Simulation summary

a-TiO₂ slab with 4.1 surface OH per nm², reaction O-[C3H9Si]* + MoO2Cl2 → O-MoOCl2(O[C3H9Si])* at a full inhibitor layer of (dimethylamino)trimethylsilane (bound by SiMe3(NMe2) + H* → SiC3H9* + C2H7N; 3.4 per nm²), less one molecule per cell,, 1.46 nm² surface unit cell / r2SCAN+rVV10 (remark: one patch of a glass that a learned potential made) / transition-state Si-O distance of the reacting pairs, shorter of the two 2.01 Å / longer of the two reacting Si-O distances at the TS 2.04 Å / reacting Mo···O separation at the transition state 1.97 Å